Calculated properties

Formula	Space group	Case	Theory	Remark	Result
monoclinic HfO2	P21/c	Si on Hf's site next to Si on Hf's site, net spin 0 μB at charge -2 and 1 μB at charge -3, in a metastable form at charge -2	HISS	a lower electronic state was found; one charge is never the lowest (negative U); the pair isn't bound at some charges; such values missed their lab check	vertical photoionization energy (electron release from charge -3) 2.91 eV
4H-silicon carbide	-	Si–vacancy defect pair (SiC–VC), both defects at cubic (k) sites of the C sublattice, net magnetic moment 1 μB when the charge is -1 and 0 μB when it is -2	HISS	the same atoms are lower as another defect; it has rearranged away from the named sites; such values missed their lab check	vertical photoionization energy (electron release from charge -2) 1.21 eV; vertical emission energy if radiative (hole capture at charge -2) 2.47 eV
ordered Hf₀.₅Zr₀.₅O₂	Pc	La–vacancy defect pair (LaZr–VO), O site, 1 Hf + 2 Zr neighbours at a mean 2.11 Å, net moment 0 μB at charge -1 and 1 μB at charge -2	DFT (r2SCAN)	one charge is never the lowest (negative U); such energies were too low in their lab check	vertical photoionization energy (electron release from charge -2) 0.86 eV
rutile titania	-	Os-on-Ti substitution (OsTi), spin state with total moment 2 μB for defect charge 0 and 1 μB for defect charge -1	HISS	depends on the cell's size; such values missed their lab check	vertical photoionization energy (electron release from charge -1) 1.56 eV
β-Si3N4	P63/m	Ti on Si's site next to interstitial H, net spin 1 μB at charge 0 and 0 μB at charge -1, in a metastable form at charge -1	DFT (r2SCAN)	a lower electronic state was found; such energies were too low in their lab check	vertical photoionization energy (electron release from charge -1) 2.02 eV; vertical emission energy if radiative (hole capture at charge -1) 2.97 eV
monoclinic zirconium dioxide	-	Sn-on-Zr substitution (SnZr), spin state with total moment 0 μB for defect charge 0 and 1 μB for defect charge -1	HISS	one charge is never the lowest (negative U); such values missed their lab check	vertical photoionization energy (electron release from charge -1) 2.24 eV
α-aluminum oxide	R3̄c	Ni in an interstitial position (Niᵢ), spin state with total moment 1 μB for defect charge -1 and 0 μB for defect charge -2	HISS	one charge is never the lowest (negative U); such values missed their lab check	vertical photoionization energy (electron release from charge -2) 3.83 eV; vertical emission energy if radiative (hole capture at charge -2) 5.62 eV
bixbyite indium(III) oxide	Ia3̄	Te-on-O substitution (TeO), net magnetization 0 μB (q = +6), 1 μB (q = +5), metastable geometry for q = +6	DD-r2SCAN	it has rearranged away from the named sites; a lower state was found; one charge is never the lowest (negative U); an unsure charge correction; such values missed their lab check	vertical photoionization energy (electron release from charge +5) 3.45 eV
rock-salt magnesia	-	O self-interstitial (Oᵢ), spin state with total moment 1 μB for defect charge -1 and 0 μB for defect charge -2	DD-r2SCAN	one charge is never the lowest (negative U); such values missed their lab check	vertical photoionization energy (electron release from charge -2) 5.36 eV; vertical emission energy if radiative (hole capture at charge -2) 3.26 eV
hexagonal lanthana	-	Si-on-La substitution (SiLa), spin state with total moment 0 μB for defect charge +1 and 1 μB for defect charge 0	DFT (r2SCAN)	one charge is never the lowest (negative U); depends on the cell's size; such energies were too low in their lab check	vertical photoionization energy (electron release from charge 0) 1.22 eV
wurtzite zinc(II) oxide	-	Na–vacancy defect pair (NaZn–VO), spin state with total moment 1 μB for defect charge 0 and 0 μB for defect charge -1	DFT (r2SCAN)	one charge is never the lowest (negative U); such energies were too low in their lab check	vertical photoionization energy (electron release from charge -1) 1.10 eV; vertical emission energy if radiative (hole capture at charge -1) 0.16 eV
monoclinic gallium(III) oxide	-	N–vacancy defect pair (NO–VGa), Ga site with 4 O neighbours at a mean 1.84 Å and O site with 3 Ga neighbours at a mean 1.91 Å, magnetic moment 1 μ_B at q = +3 and 0 μ_B at q = +2, metastable configuration at q = +2	DFT (r2SCAN)	one charge is never the lowest (negative U); the same atoms are lower as another defect; it has rearranged away from the named sites; the host also self-traps holes; such energies were too low in their lab check	vertical photoionization energy (hole release from charge +3) 2.63 eV